Simulation summary

r2SCAN predicts that a Si dangling bond (backed by two Si and one O) with added OH near the interface of HfSiO4 on Si(001) (0.6 Å into the Si from interface 2, the lower (001) face of Si against HfSiO4) (remark: one site in one model; the site was built around H, so may be tight; a lower structure may be missing; not checked against measurements) has a passivation energy with atoms taken from or released to O2 and H2 molecules, E_F at mid-gap of Si (negative exothermic) of -4.49 eV and a ΔE_rxn for passivation (H2O in, 1/2 H2 out, E_F at Si midgap, neg. = exothermic) of -2.01 eV.